Simulation summary

- Ba₈O(O₂)₇ (C2/m): r²SCAN incompressibility 75 GPa
- Zr₂PbN (P6₃/mmc): r²SCAN incompressibility 136 GPa
- KBaZrTaO₆ (F4̄3m): r²SCAN incompressibility 181 GPa
- Cr₂Ta₂O₁₁ (R3̄m): r2SCAN+rVV10 incompressibility 49 GPa
- PaBeAl₃C₄ (Cm): r²SCAN incompressibility 171 GPa
- BiAs₃O₆ (P1̄): r²SCAN incompressibility 19 GPa
- Ti₄N₅ (Cmcm): GGA-PBEsol incompressibility 240 GPa
- Gd₂YO₃ClF₂ (P4/nmm): r2SCAN+rVV10 incompressibility 110 GPa
- Cr₂Zr₂SiO₁₂ (Pbcn): r²SCAN incompressibility 44 GPa
- SrCaS₂ (R3̄m): r²SCAN incompressibility 57 GPa
- Ti2O3 (Immm): r2SCAN+U incompressibility 186 GPa [experimental value: Ti2O3 (α-Al2O3 type, R-3c): bulk modulus = 207.63 GPa (296 K, adiabatic, Hill average of single-crystal constants, ultrasonic pulse)]
- Sc8GeTe12 (P-3m1): r2SCAN+rVV10 incompressibility 40 GPa
- Rb₄InHf₃SbO₁₂ (P3m1): GGA-PBEsol incompressibility 145 GPa
- Hf₄HgCd₂TlN₂ (C2/m): DFT-LDA incompressibility 136 GPa
- LiB₂₄N₂₄ (P3̄1m): r2SCAN+D4 incompressibility 148 GPa
- RuSbAs (Pmn2₁): r²SCAN incompressibility 142 GPa
- maleevite (BaSi₂B₂O₈): r²SCAN incompressibility 76 GPa
- Hg₃CdS₄ (I4̄2m): r2SCAN+rVV10 incompressibility 62 GPa
- W₃B (Cmcm): r²SCAN incompressibility 333 GPa
- HfFe6Si6 (Immm): r²SCAN incompressibility 164 GPa
- Ba₃Fe₃N₅ (P1̄): r²SCAN incompressibility 76 GPa
- K₂CdO₂ (P2₁/c): r²SCAN incompressibility 45 GPa
- Sr2CoMnSi2O10 (P-1): r²SCAN incompressibility 121 GPa
- MgHf₂TiN₄ (P3̄m1): r²SCAN incompressibility 253 GPa